B20 RhSi (P213), (110) surface / GGA-PBEsol / surface energy 1.84 J/m²